[PBEsol+D3(BJ)] antiperovskite Sr3PbO (Pm-3m, No. 221), biaxial ε_∥ = +2%, (110) plane (remark: without LO-TO splitting): highest phonon wavenumber at q = 0 (without LO–TO splitting) = 259 1/cm
[DFT-LDA] Pd2Ga2Ge (palladium gallium germanide) (P-3m1, No. 164): average volume per atom = 15.9 A^3/atom